Computed values

r²SCAN+rVV10 predicts that the reaction Al* + Ga(CH3)3(g) → [1 Ga in Al's place]* + Al(CH3)3(g) at a top Al atom (originally bonded to 3 O) on bare amorphous Al2O3 (1.11 nm² cell) (remark: not checked against measurements; one patch of a glass that a learned potential made) has a ΔE_rxn of the conversion of 2.12 eV. ωB97M-V//ωB97X-D3(BJ) predicts that the dipolar dissociation (DD) channel e⁻ + SiH2Br → Br⁻ + [SiH2]⁺ + e⁻ (gas phase) (remark: not checked against measurements) has an Eth (thermochemical, 0 K) of 8.66 eV.